Simulation summary

PBEsol run on awaruite (FeNi3), -3% uniaxial strain along [110], other dimensions held finished: mean density of states in a window of roughly ±0.2 eV centred on E_F = 0.734 states/eV per atom, average electron speed at the Fermi level = 2.990 10⁵ m/s, DOS spin polarization near E_F = -57.39 %, largest local magnetic moment (spin contribution) = 2.825 μ_B, E(ε) − E(0) = 13.01 meV/atom, uniaxial stress (+ tensile, − compressive) = -14.01 GPa; vs experiment: unstrained Fe0.25Ni0.75 (Pm-3m): ordered moment = 3.1 μB (single crystal, for Fe, 300 K, atomically ordered, neutron scattering)
r²SCAN+rVV10 run on TiFeIrZn in F-43m (remark: doubtful) finished: mean density of states in a window of roughly ±0.2 eV centred on E_F = 0.907 states/eV per atom, average electron speed at the Fermi level = 2.711 10⁵ m/s, DOS spin polarization near E_F = -43.99 %, largest local magnetic moment (spin contribution) = 2.496 μ_B
PBEsol+SOC run on anti-CdI2-type dititanium oxide in P-3m1 finished: mean density of states in a window of roughly ±0.2 eV centred on E_F = 0.353 states/eV per atom, average electron speed at the Fermi level = 3.858 10⁵ m/s
LDA run on TiMoC in Pmn21 finished: mean density of states in a window of roughly ±0.2 eV centred on E_F = 0.403 states/eV per atom
r²SCAN+rVV10 run on tetragonal PdTa2 in P4/nmm finished: mean density of states in a window of roughly ±0.2 eV centred on E_F = 0.786 states/eV per atom
LDA run on rhombohedral Al4CuIr2 in R-3m, +2.25% shear strain between [1-100] and [11-20] finished: mean density of states in a window of roughly ±0.2 eV centred on E_F = 0.266 states/eV per atom
LDA run on orthorhombic Ni4Mg2AsP3 in Amm2, +1.8% shear strain between [100] and [001] finished: mean density of states in a window of roughly ±0.2 eV centred on E_F = 0.418 states/eV per atom, E(ε) − E(0) = 0.423 meV/atom, shearing stress = 0.565 GPa
PBEsol run on hexagonal Ni2Y2Te in P-6m2, +1% biaxial strain in the (0001) plane finished: mean density of states in a window of roughly ±0.2 eV centred on E_F = 1.204 states/eV per atom, E(ε) − E(0) = 1.493 meV/atom, half-trace of the in-plane stress tensor (compression negative) = 1.250 GPa
HISS run on Ti2PdNiZn2In2 in P-4m2, on the lattice of Zr2PdNiZn2In2 finished: mean density of states in a window of roughly ±0.2 eV centred on E_F = 0.358 states/eV per atom
PBEsol run on tetragonal AlCuCa in I4/mmm finished: mean density of states in a window of roughly ±0.2 eV centred on E_F = 0.363 states/eV per atom, Hill-averaged shear modulus G_H = 33.96 GPa, Young's modulus E in the Hill approximation = 83.79 GPa, unscreened plasma energy averaged over polarisation directions = 4.176 eV, in-plane Drude plasma frequency = 4.969 eV, Drude plasma frequency for light polarized along c = 1.715 eV
LDA run on orthorhombic Ni5Mn in Cmmm, on the lattice of TaNi5 finished: mean density of states in a window of roughly ±0.2 eV centred on E_F = 1.423 states/eV per atom, DOS spin polarization near E_F = -22.91 %, largest local magnetic moment (spin contribution) = 3.048 μ_B
r2SCAN run on orthorhombic GaSrCaSi in Amm2 finished: mean density of states in a window of roughly ±0.2 eV centred on E_F = 0.325 states/eV per atom, unscreened plasma energy averaged over polarisation directions = 2.376 eV, product of resistivity and electron mean free path, averaged over directions = 39.90 10⁻¹⁶ Ω m²